Simulation summary

1. 2H-MoS2 (P63/mmc) substitutionally doped with titanium to 3.7×10²⁰ cm⁻³ (2% of the molybdenum sites), non-SOC calculation, bulk layered phase, ordered array of charge-neutral dopants, undoped lattice constants from r2SCAN+rVV10: LAK on r2SCAN+rVV10 geometries (remark: not checked against measurements; its carriers just fill a band of the ordered array, and might be free in a random alloy) separation of the K conduction valley above the conduction band edge in the pristine host 0.038 eV, change upon doping in the energy offset of the K conduction valley from the CBM -0.001 eV